First-principles data

Sn2HfGeAs4 in Cm
functional: DD-RSH-CAM
calculated minimum direct energy gap: 1.052 eV

ordered In0.75Al0.25As in P3m1, +0.75% biaxial strain in the (0001) plane
functional: HSE06
calculated minimum direct energy gap: 0.789 eV
elastic strain energy: 1.258 meV atom⁻¹
average in-plane normal stress (+ tensile, − compressive): 0.984 GPa

AgHg2ScSe4 in I-42m
functional: evGW@r2SCAN
calculated minimum direct energy gap: 1.716 eV

CaCdBr2 in R-3m
functional: LDA
calculated minimum direct energy gap: 2.215 eV

ordered Mg0.75Zn0.25O in Pm-3m, -1% biaxial strain in the (001) plane
functional: N12-SX
calculated minimum direct energy gap: 5.635 eV

ZnSiN2 in R3m, at 2.5 GPa
functional: PBEsol+U
calculated minimum direct energy gap: 1.184 eV

LuAlTa2O8 in Imm2
functional: MS2
calculated minimum direct energy gap: 3.110 eV

Al4CO4 in Cmc21
functional: r2SCAN+D3(BJ)-ATM
calculated minimum direct energy gap: 4.521 eV